Computed values

trigonal NbTi₂SiC₄ [P3m1] by WC (remark: doubtful: it includes the strain energy of another functional's geometry) → E_f -0.1 eV/atom
TaNbSn [I4mm] by SOGGA → E_f -0.2 eV/atom
rhombohedral B₅P₃NSb [R3m] by DFT-PBEsol → E_f 0.0 eV/atom
A15 Nb₃Pt by RPA@r2SCAN → E_f -0.4 eV/atom